{"compound": "Ti2HgI3Br", "space_group": "Cm", "method": "revTPSS", "remark": "doubtful: it includes the strain energy of another functional's geometry", "mixing enthalpy with respect to C2/m Ti2HgBr4 and C2/m Ti2HgI4 [meV atom⁻¹]": 11.97}